Calculated properties

We ran TASK on RhIn4 (P4/mmm) and found that its calculated electronic band gap is 0.00 eV.
We ran vdW-DF2 on a neutral Al vacancy (site 4 of 7) in Al7P4As3 (Cm) (42-atom cell, from the pure elements) (remark: doubtful: it includes the strain energy of another functional's geometry) and found that its E$_{f}$ is 4.95 eV.
When Bi substituting for Sn (site 2 of 2) in MgSn4Se5 (C2/m) (1 in 12) is calculated with hybrid DFT (HSE06) (remark: doubtful: a reported test of magnetic order or of stability may not show what is said of it), the substitution energy E$_{sub}$ is 0.79 eV.
We ran PBEsol+D3 on Ba2Bi3SbO8 (Cm) (remark: doubtful: it includes the strain energy of another functional's geometry) and found that its formation energy referenced to the C2/m phases of BaBi$_{2}$O$_{4}$ and BaSb$_{2}$O$_{4}$ is 3.965 meV atom⁻¹.
When the (001) intermetallic YAu$_{2}$ surface (I4/mmm) (8.9-Å-thick slab) is calculated with DFT (r2SCAN), the density of states within about 0.2 eV of the Fermi energy is 0.765 states/eV per atom.
We ran DFT (r2SCAN) on Mg substituting for Zn (site 1 of 2) in HgZn2S3 (R3m) (1 in 8) and found that its substitution energy E$_{sub}$ is -1.36 eV.
We ran DFT-PBEsol on the (11$\bar{2}$0) CaZnPH surface (R$\bar{3}$m) (6.0-Å-thick slab) and found that its calculated direct band gap is 1.059 eV.
When a neutral v$_{\mathrm{Se}}$ center in MgCd$_{3}$SeTe$_{3}$ (Amm2) (32-atom host supercell, chemical potentials taken from the elemental phases) is calculated with hybrid DFT (HSE06), the E$_{f}$ is 3.14 eV.
When a neutral v$_{\mathrm{Sc}}$ center (next to 12 Al, 1 La and 3 Sc) in intermetallic LaSc$_{3}$Al$_{8}$ (P3m1) (36-atom host supercell, chemical potentials taken from the elemental phases) is calculated with r2SCAN+D3(BJ)-ATM, the E$_{f}$ is 2.93 eV.
When the palladium tin fluoride PdSnF$_{6}$ (P$\bar{3}$1c) is calculated with r2SCAN+SOC (remark: doubtful: the average over energy may be far from the value at the Fermi level itself, and can even change the other way), the density of states within about 0.4 eV of the Fermi energy is 0.628 states/eV per atom.
When a neutral Ga$_{\mathrm{i}}$ center in intermetallic BaGa (P6$_{3}$/mmc) (24-site supercell) is calculated with DFT (r2SCAN) (remark: doubtful), the density of states within about 0.4 eV of the Fermi energy is 0.721 states/eV per atom.
When intermetallic Pd$_{4}$CuSn (C2/m) is calculated with PET-MAD-S 1.6 (machine-learned potential), the G$_{VRH}$ is 38.36 GPa, the E$_{VRH}$ is 105.3 GPa, the Poisson's ratio from the Hill-averaged bulk and shear moduli is 0.373, the longitudinal wave speed c$_{L}$ in a polycrystal is 4.154 km s⁻¹, the transverse sound velocity v$_{t}$ of the polycrystalline aggregate is 1.869 km s⁻¹ and the Debye characteristic temperature from elastic data is 252.7 K.